Simulation summary

At the r²SCAN, for the best-conducting or the mean polarisation level, MgAuGe [F-43m] shows an energy of the lowest plasmon for the best-conducting or the mean polarisation of 2.29 eV.
According to DD-RSH-CAM with spin-orbit coupling, LuRa2SbO6 [No. 225] has a computed band gap of 6.49 eV.